{"formula": "low-density amorphous structure of InGaZnO₄ at 4.75 grams per cubic centimetre", "case": "O atom (bonded to 2 In and 1 Ga; 3.16 Å from the defect) at an O vacancy (charge +2; the missing O was bonded to 2 In and 1 Zn; nearest metals In at 2.5 Å, Zn at 2.6 Å, In at 2.7 Å, Ga at 3.3 Å and Ga at 3.6 Å)", "xc": "LAK on r2SCAN geometries", "remark": "such values missed their lab check; a learned potential made the glass; the structure isn't a minimum in HSE06; includes a lasting rearrangement of the glass", "quadrupole coupling C_Q of ¹⁷O [MHz]": 4.82}
{"formula": "amorphous In-Ga-Zn oxide (In:Ga:Zn = 3:2:1)", "case": "O atom (bonded to 2 In and 1 Ga; 3.26 Å from the defect) at an O vacancy (charge 0; the missing O was bonded to 2 In and 1 Ga; nearest metals In at 1.8 Å, In at 2.3 Å, Ga at 2.6 Å, Ga at 3.0 Å and Ga at 3.3 Å)", "xc": "LAK on r2SCAN geometries", "remark": "such values missed their lab check; a learned potential made the glass; it may ionize in a larger cell", "quadrupole coupling C_Q of ¹⁷O [MHz]": 4.33}
{"formula": "amorphous 1:1:4 indium-gallium-zinc oxide", "case": "O atom (neighbours Zn at 1.91 Å (which has 4 O), Zn at 1.98 Å (4 O), Zn at 1.99 Å (4 O); 3.39 Å from the defect) at an O vacancy holding one H (charge -1; as H on metal; the missing O was bonded to 1 In and 2 Zn; nearest metals Zn at 1.9 Å, Zn at 1.9 Å, In at 2.5 Å, Zn at 3.0 Å and Ga at 3.1 Å)", "xc": "LAK on r2SCAN geometries", "remark": "such values missed their lab check; a learned potential made the glass; metals trap two of the electrons, and in HSE06 such forms are almost never as stable as charge +1; includes a lasting rearrangement of the glass", "quadrupole coupling C_Q of ¹⁷O [MHz]": 3.61, "field-gradient asymmetry η": 0.50}
{"formula": "amorphous oxide of In and Zn in the atomic ratio 1:1", "case": "O atom (bonded to 3 In and 1 Zn; 1.60 Å from the defect) at interstitial H (charge -1; as a hydroxyl; nearest metals Zn at 2.4 Å, Zn at 2.5 Å, In at 2.5 Å, In at 2.6 Å and In at 2.7 Å)", "xc": "r2SCAN meta-GGA", "remark": "such values missed their lab check; a learned potential made the glass; it may ionize in a larger cell; metals trap two of the electrons, and in HSE06 such forms are almost never as stable as charge +1; includes a lasting rearrangement of the glass", "quadrupole coupling C_Q of ¹⁷O [MHz]": 1.44, "field-gradient asymmetry η": 0.56}